With r²SCAN, we obtain for the (311) surface of OsIrAl2 (Fm-3m) a γ_surf of 2.99 J/m^2.
With r²SCAN, we obtain for tetragonal Cu4KS3 (P4/mmm, #123) (spin-orbit: if heavy) a line resistivity at 8 nm linewidth and 300 K (square cross-section, r2SCAN with any spin-orbit coupling correction) of 80.6 uOhm cm.